Calculations on AuAlSnS4 (I-4) with SCAN+rVV10 yield a volume of 22.8 Å³/atom.
Calculations on NaInZrF6 (P312) with r2SCAN+SOC yield a volume of 18.4 Å³/atom.